dimolybdenum carbide in Pbcn, vacancy-assisted chromium migration, on the Mo site, paired with a V_Mo, axes a < c < b
functional: RPBE on r2SCAN geometries
local magnetic moment on Cr in the most stable configuration: 1.29 μ_B